DFT results

## bare a-InGaZnO4, reaction HfCl3* → HfCl2* + Cl* (further dissociation; following HfCl4 → HfCl3* + Cl*; the grafted Hf is bonded to three O of the surface), simulation cell of area 1.16 nm²
r2SCAN+rVV10 results
remark: not checked against measurements; one patch of a glass that a learned potential made; other bonds change too
activation barrier: 0.29 eV
reverse barrier: 0.01 eV

## gas-phase dissociative ionization e⁻ + SH(NEt2) → S(NEt2) + H⁺ + 2 e⁻
B2GP-PLYP-D3(BJ)//ωB97X-D3(BJ) results
remark: not checked against measurements
thermochemical threshold energy at 0 K: 16.35 eV

## the aqueous cleavage of the Si-C bond of Si(CH2SiH3)(OH)2-CH2SiH3 (a cluster model of SiC or SiCO) by acid hydrolysis with H3O⁺, 3 further explicit waters, etchant at 1 mol/L, direct path with no adduct
DLPNO-CCSD(T)/CBS//B3LYP-D4 plus ωB97M-V/SMD solvation results
remark: this method missed its lab check; a lower path may exist; probably too high, as the hydronium must stay beside the bond
Gibbs energy barrier at 25 °C (largest rise from the reactants or any minimum reached first): 164.7 kJ/mol
log10 of the Eyring rate per bond in s⁻¹ (25 °C, 1 mol/L of etchant): -16.1

## Ca2Ni3Ge2 in Pmma, r2SCAN structure, axes b < c < a
PBEsol + Boltzmann transport with a constant mean free path results
remark: the same calculation in r2SCAN missed its lab check; so anisotropic that a polycrystal's value can lie far from the mean
apparent carrier density from the size of the mean Hall coefficient at 295 K: 5.55 ×10²² cm⁻³
Hall mobility at 295 K per nm of mean free path: 0.583 cm²/(V s)

## amorphous In-Ga-Zn oxide (In:Ga:Zn = 1:2:1), O atom (bonded to 3 Ga; 2.32 Å from the defect) at interstitial H (charge -1; as a hydroxyl; nearest metals In at 2.6 Å, Ga at 2.6 Å, In at 2.6 Å, Ga at 2.9 Å and Ga at 3.3 Å)
LAK on r2SCAN geometries results
remark: such values missed their lab check; a learned potential made the glass; metals trap two of the electrons, and in HSE06 such forms are almost never as stable as charge +1; includes a lasting rearrangement of the glass
quadrupole coupling C_Q of ¹⁷O: 5.64 MHz

## an isolated pair of neutral Mn and Pt atoms, lowest electronic state found, relative to the separate atoms
scalar-relativistic ωB97M-V results
remark: not checked against measurements; lacks spin-orbit coupling, which matters here
interaction energy (1.6 Å apart): 7.090 eV
interaction energy (1.8 Å apart): 0.972 eV
interaction energy (2 Å apart): -1.452 eV

## isolated neutral He–Y diatomic system, zero of energy at infinitely separated atoms, lowest electronic state obtained
scalar-relativistic ωB97M-V results
remark: not checked against measurements
interaction energy (2.2 Å apart): 0.409 eV
interaction energy (2.4 Å apart): 0.299 eV
interaction energy (2.6 Å apart): 0.222 eV
interaction energy (2.8 Å apart): 0.160 eV
interaction energy (3 Å apart): 0.110 eV
interaction energy (3.25 Å apart): 0.065 eV

## aqueous reaction H2SO4 + In(OH)2(OIn(OH)2(H2O))(H2O) → S(O)2(OH)(OIn(OH)2(H2O)) + In(OH)3(H2O), 1 mol dm⁻³ in pure water, undissociated forms, no explicit solvent
r2SCAN-D4/SMD//B3LYP-D4 results
remark: checked against only a few measurements
Gibbs energy of reaction at 25 °C: -46.9 kJ/mol

## β-trisilicon tetranitride, complex of a substitutional boron impurity at the silicon site and a substitutional carbon impurity at the silicon site (BSi–CSi), charge +1, spin 1, about Cs symmetry, nucleus: N with 1 B at 1.57 Å and 2 Si at 1.73 Å, 2.45 Å from the atom with the most spin, mean of 2 alike
DD-PBE0 on HSE06 geometries results
isotropic ¹⁴N hyperfine coupling a: 6.05 MHz
axial ¹⁴N hyperfine coupling b (A∥ = a + 2b): 2.73 MHz
quadrupole coupling eQVzz/h of ¹⁴N: -2.20 MHz
net spin on the atom (in its Voronoi cell): 0.094 electrons

## Al3Sc (scandium trialuminide), B step edge (close-packed, triangular microfacet) on the (111) face, L12 structure, unreconstructed, one layer high, from the vicinal (332) surface with terraces 13.3 Å wide, second lowest-energy edge termination in PBEsol at midway chemical potentials, whose least coordinated atom is Sc with 7 neighbours, with 0.33 more Sc atoms per period than the crystal and its terraces would have, mean over the Sc atoms with 9 neighbours within 3.46 Å
PBEsol results
outward displacement from the bulk site (normal to the vicinal surface): -0.02 Å
mean change in its bond lengths from the bulk: -0.4 %
centre of its occupied d states (relative to the Fermi level): -1.36 eV

## cubic TiN (titanium(III) nitride) in Fm-3m, freestanding (100) thin film (t = 2.33 nm), 11-layer slab
r2SCAN results
relaxed interlayer spacing (layers 1 and 2 from the top): 2.091 Å
relaxed interlayer spacing (layers 2 and 3 from the top): 2.116 Å
relaxed interlayer spacing (layers 3 and 4 from the top): 2.124 Å

## bare Ru(0001) slab, acetylacetone (enol) adsorbed, in-plane cell area 1.01 nm², pressure of the gas 10 Pa
transition-state theory on r2SCAN+rVV10 results
log10 of the equilibrium fractional coverage by the intact molecule, ignoring reactions (250 °C): 0.0